| Formula | System | Functional | Remark | Ti 2p chemical shift relative to the same atom in the absence of the defect [eV] |
|---|---|---|---|---|
| TiN(111)/o-Hf₀.₅Zr₀.₅O₂/TiN(111) capacitor with 5.6 excess O atoms/nm² | Ti atom (bonded to 3 N at 2.05 to 2.09 Å and 3 O at 2.13 to 2.18 Å; bonded to the added O; in the electrode's outer plane that the polarization points towards) at interstitial O (1.2 Å outside the electrode's outer plane that the polarization points towards) in a stack | LAK ΔSCF on r2SCAN geometries | atoms' shifts narrowly missed their lab check; one small model of the interface; the oxide has a head-to-head domain wall; includes a wider rearrangement of the stack; atoms move off their sites | 0.02 |